DFT results

(3 1 -1) Fe<sub>5</sub>Ni<sub>2</sub> surface in C2/m, No. 12, slab: large / BEEF-vdW, on RPBE's structures / O adsorption energy (BEEF-vdW): -0.79 eV
(10-12) ScOs<sub>2</sub> surface in P6<sub>3</sub>/mmc, No. 194 / BEEF-vdW, on RPBE's structures / O adsorption energy (BEEF-vdW): -1.74 eV / N adsorption energy (BEEF-vdW): -1.38 eV / E<sub>ads</sub>(N) − E<sub>ads</sub>(O) (BEEF-vdW): 0.36 eV
L12 Fe3Al in Pm-3m, (111) surface / BEEF-vdW, on RPBE's structures / O adsorption energy (BEEF-vdW): -0.54 eV
YTl2 in Cmmm, (010) surface / BEEF-vdW, on RPBE's structures / O adsorption energy (BEEF-vdW): -2.79 eV